First-principles data

DFT (r2SCAN) run on Pd₅Cu₂Si(201) surface (Pbam) finished: surface energy = 1.5 J/m2